First-principles data

With CCSD(T)//ωB97X-D3(BJ), we obtain for the gas-phase dissociative ionization e⁻ + TiCl(OMe) → Ti(OMe)⁺ + Cl + 2 e⁻ (remark: not checked against measurements) a thermochemical threshold at 0 K of 11.44 eV.